Simulation summary

Zr3Te in Pm-3n (on the lattice of Ti3Te) was studied in PBEsol, where its density of states within about 0.2 eV of the Fermi level equals 1.157 states/eV per atom.
Y3AuZn2 in P-3m1 was studied in HSE06, where its density of states within about 0.2 eV of the Fermi level equals 0.601 states/eV per atom.
intermetallic TiAg2In in F-43m, cubic (with the lattice vectors of ZrAg2In) was studied in SCAN, where its density of states within about 0.2 eV of the Fermi level equals 0.620 states/eV per atom and its mean Fermi velocity equals 3.148 10⁵ m/s.
intermetallic Ba2AlAu in P3m1, trigonal was studied in LDA, where its density of states within about 0.2 eV of the Fermi level equals 1.127 states/eV per atom and its mean Fermi velocity equals 2.495 10⁵ m/s.
Within r2SCAN, Nb6SbAl in Pm-3 is found to have a density of states within about 0.2 eV of the Fermi level of 1.291 states/eV per atom.
intermetallic Ti2Zn in P-62m, hexagonal was studied in HSEsol (remark: doubtful: the cell's symmetry or starting geometry may have kept it from a lower structure), where its density of states within about 0.2 eV of the Fermi level equals 1.015 states/eV per atom.
Within r2SCAN+SOC, LaHfN2 in R-3m is found to have a density of states within about 0.2 eV of the Fermi level of 0.264 states/eV per atom and a mean Fermi velocity of 7.162 10⁵ m/s.
Within LDA, intermetallic LaHf2Ga2 in I4/mmm, tetragonal is found to have a density of states within about 0.2 eV of the Fermi level of 1.197 states/eV per atom.